Sr on Hf's site next to Ti on Hf's site in monoclinic HfO2 (space group P21/c) (charge -1, spin 1/2, about C1 symmetry) was studied in r2SCAN on HSE06 geometries (remark: this charge is never the stable one), where its net spin on all the Hf atoms equals -0.02 electrons, its net spin on all the O atoms equals 1.03 electrons, its net spin on all the Sr atoms equals 0.01 electrons and its net spin on all the Ti atoms equals -0.02 electrons.
The band of the symmetric C-H stretch of CH3 bonded to Si (3 modes per cell) at the reacting site before the step O-SiMe3* + SiH2(NEt2)2 → O-SiH2(NEt2)* + SiMe3(NEt2) (earlier: SiMe3(NMe2) binds at O-H and loses NMe2 as HNMe2) on α-cristobalite SiO2(101) with 4.9 single silanols per nm² (1.6 nm² cell) was studied in rev-vdW-DF2 (remark: not checked against measurements), where its infrared intensity (per cell, field normal to the surface) equals 2.5 km/mol.